Computed values

first intermediate in the aqueous cleavage of the Si-O bond of Si(OH)2-O in the ring Si(OH)2O(SiH2O)3 (a cluster model of SiO2) by water (helped by H3PO4), 3 further explicit waters, etchant at 1 mol/L, associative path; at this point: adduct by B3LYP-D4/C-PCM => Si-O distance (bond to the leaving group) 1.735 Å
gas-phase reaction SbCl2 → SbCl + Cl by PBE0-D3(BJ) => Sb-Cl distance to the leaving ligand in the reactant 2.337 Å, total Wiberg-Mayer bond order to the leaving ligand 0.94, relaxed force constant of the bond that breaks 220 N/m, Bader charge on the leaving ligand in the reactant -0.54 e, electronic dissociation energy to unrelaxed fragments 326 kJ/mol
single oxygen vacancy near the interface between (100)-oriented orthorhombic Hf0.5Zr0.5O2 and the amorphous SiO2 beneath it, 1.8 Å into the amorphous SiO2 from interface 1, total charge 0, reaction: Si-Si + a free H atom → Si• + H-Si, or a bridge of H by r2SCAN meta-GGA (remark: one path at one site in one model; an end point may not be fully relaxed; may include a change elsewhere in the stack; more than one step, with one saddle converged; the path dips below its end; only H's modes are counted; not checked against measurements) => zero-point correction to the forward barrier (with hydrogen) -0.003 eV, zero-point correction to the forward barrier (with deuterium) -0.002 eV, zero-point correction to the reverse barrier (with hydrogen) -0.190 eV, zero-point correction to the reverse barrier (with deuterium) -0.134 eV, zero-point correction to the reaction energy (with hydrogen) 0.186 eV, zero-point correction to the reaction energy (with deuterium) 0.132 eV
LiPtGa2 in No. 225, r2SCAN-relaxed structure by HSE06 + Boltzmann transport with a constant mean free path (remark: not checked against measurements) => transverse orbital magnetoresistance Δρ/ρ (averaged over three axes, with field times mean free path at 100 T nm) 0.88 %, transverse orbital magnetoresistance Δρ/ρ (averaged over three axes, with field times mean free path at 1000 T nm) 24 %, longitudinal orbital magnetoresistance Δρ/ρ (averaged over three axes, with field times mean free path at 100 T nm) 0.72 %, longitudinal orbital magnetoresistance Δρ/ρ (averaged over three axes, with field times mean free path at 1000 T nm) 19 %
α-Al2O3 in No. 167, (Y_Al + V_Al) complex, in the most stable geometry along its diffusion pathway by HSE06 hybrid DFT (remark: a rival form or path lies close; not checked against measurements) => lowest principal value of the elastic dipole (positive if it expands the crystal) (charge -3, Fermi level at the valence band top) 3.8 eV, middle principal value of the elastic dipole (positive if it expands the crystal) (charge -3, Fermi level at the valence band top) 42.3 eV, highest principal value of the elastic dipole (positive if it expands the crystal) (charge -3, Fermi level at the valence band top) 42.3 eV
the reaction CHC* → CH* + C* on Si-terminated TaSi2(10-12) by rev-vdW-DF2 (remark: this method missed its lab check) => activation barrier from the adsorbed reactant 1.12 eV
HfZrO4 in No. 65, P_Zr by r2SCAN with HSE06 band edges (remark: the host's gap may be too narrow; this method missed its lab check) => transition level above valence band (+1/-1) 3.48 eV, transition level below conduction band (+1/-1) 1.82 eV
electron-impact fragmentation of WCl4(NH2) gas into the positive ion WCl4⁺ and the negative ion NH2⁻ by B2GP-PLYP-D3(BJ)//ωB97X-D3(BJ) (remark: not checked against measurements) => thermochemical threshold energy at 0 K 10.56 eV
the reaction RhCl(CO)2* + BH2* → Rh(CO)2* + BH2Cl* on Rh(211) by r2SCAN+rVV10//rev-vdW-DF2 (remark: this method puts whole depositions too far uphill; the slab's lower magnetic state isn't used) => reaction energy (each species adsorbed separately) 0.21 eV
the reaction H2* → 2 H* on Ru(0001) precovered with 7.9 O per nm², 1.02 nm² cell by harmonic transition-state theory on r2SCAN+rVV10//rev-vdW-DF2 (remark: the same calculation in rev-vdW-DF2 missed its lab check on clean surfaces' barriers) => log10 of the forward rate constant in s⁻¹ (200 °C) 11.9, log10 of the forward rate constant in s⁻¹ (300 °C) 12.1, log10 of the forward rate constant in s⁻¹ (400 °C) 12.2, log10 of the backward rate constant in s⁻¹ (300 °C, per site at unit coverages) 11.0, log10 of the reaction probability per collision from the gas (300 °C, if the layer doesn't block it) 0.0
acid-hydrolytic rupture of the Si–N linkage of Si(NHSiH3)2(OH)-NHSiH3 (a molecular model of silicon nitride) by H3O⁺ in aqueous media, microsolvated by 3 extra waters, 1 mol/L etchant, associative route by ωB97M-V/C-PCM//B3LYP-D4 (remark: this method missed its lab check) => Gibbs energy of the reactant complex relative to the separated reactants (25 °C) 16.9 kJ/mol, Gibbs energy of the first transition state relative to the separated reactants (Si-O forms, 25 °C) 42.9 kJ/mol, Gibbs energy of the intermediate relative to the separated reactants (adduct, 25 °C) 34.9 kJ/mol, Gibbs energy of the second transition state relative to the separated reactants (Si-N breaks, 25 °C) 37.2 kJ/mol, Gibbs energy of the product complex relative to the separated reactants (25 °C) -37.5 kJ/mol
amorphous In-Ga-Zn oxide (In:Ga:Zn = 4:2:3), O atom (bonded to 2 In and 1 Zn; 3.92 Å from the defect) at an O vacancy holding two H (charge +2; as one H on metal and a hydroxyl; the missing O was bonded to 1 In, 1 Ga and 2 Zn; nearest metals Ga at 1.8 Å, Zn at 2.1 Å, In at 2.5 Å, Zn at 2.9 Å and Zn at 3.5 Å) by LAK on r2SCAN geometries (remark: such values missed their lab check; a learned potential made the glass) => quadrupole coupling C_Q of ¹⁷O 5.05 MHz
the aqueous cleavage of the Y-O bond of YF2(H2O)-OY(OH)2(H2O) (a cluster model of Y2O3) by HF with H3O⁺, 3 further explicit waters, etchant at 1 mol/L, its parts already together, a path on which the metal first binds the new group by PBE0-D3(BJ)/SMD//B3LYP-D4 (remark: this method missed its lab check; the change with temperature is unreliable; the metal has fewer neighbors than in many solids, so may react far more easily than its film; the metal may hold too few waters; ωB97M-V's barriers on metals are below measured ones; forms with a further bridge, which can be much lower, were left out) => log10 of the Eyring rate per bond in s⁻¹ (80 °C, 1 mol/L of preassociated etchant) 7.9
a-SiO2 with a surface OH coverage of 4.1 per nm², reaction O-H* + SiMe(NMe2)3 → O-SiMe(NMe2)2* + HNMe2 (SiMe(NMe2)3 = tris(dimethylamino)(methyl)silane), at a gas pressure of 10 Pa, in a 1.45 nm² simulation cell by transition-state theory on HSE06-D3(BJ)//r2SCAN+rVV10 (remark: r2SCAN+rVV10 missed its lab check on sticking probabilities; one patch of a glass that a learned potential made; the slab has a lower form) => Arrhenius activation energy of the reaction from the adsorbed state (250 °C) 0.93 eV, log10 of the rate constant of the reaction from the adsorbed state in s⁻¹ (250 °C) 3.1, log10 of the reverse rate constant in s⁻¹ (250 °C) -1.8, log10 of the reaction probability per collision (250 °C) -5.9
rhombohedral YOF in No. 166, C_F, best-case growth conditions for incorporation, μ_C = 0 eV and μ_F = -5.77 eV with the elemental standard states as zero by r2SCAN with HSE06 band edges (remark: not checked against measurements) => formation energy with Fermi level at valence band top (charge -3) 18.34 eV, formation energy with Fermi level in mid gap 4.66 eV
CHCHCCH adsorbed on Si-terminated hexagonal MoSi2(10-11) by rev-vdW-DF2 => shortest bond from adsorbate C to surface Si 1.86 Å, shortest bond from adsorbate C to surface Mo 2.39 Å, C-H bond length within the adsorbate 1.10 Å, longest C-C bond length within the adsorbate 1.50 Å